DFT results

Formula, Space group, Theory, Result
Ga2In3Mg4, C2/m, r²SCAN, main component V_zz of the EFG tensor at Ga -1.21 ×10²¹ V/m²; Ga-site field-gradient asymmetry parameter 0.88; magnitude of the Ga quadrupole coupling constant 5.02 MHz; highest-frequency Ga NQR line 2.81 MHz
Bi2CuPdBa2, P-6m2, r2SCAN+rVV10, main component V_zz of the EFG tensor at Ba -3.10 ×10²¹ V/m²; Ba-site field-gradient asymmetry parameter 0.00; magnitude of the Ba quadrupole coupling constant 17.7 MHz; highest-frequency Ba NQR line 8.85 MHz; main component V_zz of the EFG tensor at Pd 4.72 ×10²¹ V/m²; Pd-site field-gradient asymmetry parameter 0.00
Hf2Au6Ga, C2/m, r²SCAN, main component V_zz of the EFG tensor at Hf -8.92 ×10²¹ V/m²; Hf-site field-gradient asymmetry parameter 0.69; magnitude of the Hf quadrupole coupling constant 727 MHz; highest-frequency Hf NQR line 148 MHz; main component V_zz of the EFG tensor at Ga -2.20 ×10²¹ V/m²; Ga-site field-gradient asymmetry parameter 0.30
Ni9GaAl2, P4/mmm, r²SCAN, main component V_zz of the EFG tensor at Ga 0.30 ×10²¹ V/m²; Ga-site field-gradient asymmetry parameter 0.00; magnitude of the Ga quadrupole coupling constant 1.23 MHz; highest-frequency Ga NQR line 0.617 MHz; main component V_zz of the EFG tensor at Al -0.04 ×10²¹ V/m²; Al-site field-gradient asymmetry parameter 0.00